Calculations on an O atom (bonded to 2 In and 1 Ga; 2.86 Å from the defect) at an O vacancy holding two H (charge 0; as two H on metals; the missing O was bonded to 2 Ga and 1 Zn; nearest metals Ga at 1.9 Å, Zn at 2.1 Å, Ga at 2.2 Å, In at 3.4 Å and Ga at 3.7 Å) in low-density amorphous structure of InGaZnO₄ at 5.24 grams per cubic centimetre with LAK on r²SCAN geometries (remark: such values missed their lab check; a learned potential made the glass) yield a quadrupole coupling C_Q of ¹⁷O of 4.37 MHz.